When Ge$_{3}$N$_{4}$ (#159) (-1% biaxial strain in the (10-10) plane) is calculated with GGA-PBEsol (remark: doubtful), the hole conductivity effective mass (directional harmonic mean) is 1.324 m_0.
We ran GW (G0W0@PBE) on SiGe (#156) (at 1 GPa) and found that its calculated direct band gap is 1.054 eV.
When B20 CoGe (#198) is calculated with rev-vdW-DF2, the lowest optical phonon frequency at Γ (imaginary shown as negative) is 132.6 cm⁻¹.
We ran HSEsol on Ga$_{7}$AlP$_{2}$As$_{6}$ (#146) and found that its calculated direct band gap is 0.246 eV.
We ran rev-vdW-DF2 on AlB$_{3}$N$_{4}$ (#25) (at 1 GPa) (remark: doubtful) and found that its hole conductivity effective mass (directional harmonic mean) is 1.138 m_0.
When GeYSbSe$_{4}$ (#119) is calculated with PET-OMat-S (machine-learned potential), the mean atomic volume is 26.9 Å^3/atom.
We ran GGA-PBEsol on PdO$_{2}$ (#141) and found that its electronic DOS in a window of about ±0.2 eV centered on the Fermi energy is 0.563 states/eV per atom.
We ran PET-MAD-S 1.6 (machine-learned potential) on TiSiSe$_{2}$ (#25) (remark: doubtful: it includes the strain energy of another functional's geometry) and found that its ΔH$_{f}$ is -0.50 eV per atom.